Crystal	Space group	Method	Remark	Mixing energy relative to WO3 and WS3 in the Pm-3m structure [meV atom⁻¹]
tetragonal WSO2	P4/mmm, no. 123	SOGGA	doubtful: the cell and its end members may not have kept one structure	18.64